DFT results

Task: estimate the r2SCAN meta-GGA result for a Mo substitutional on Ga (MoGa) in monoclinic GaAl7N8 (space group Cm, No. 8) (ordered alloy) (remark: this charge state isn't settled).
Answer: minimum Mo–N interatomic distance in charge state 0 2.05 Å and Mo dopant offset from the lattice site at q = 0 0.13 Å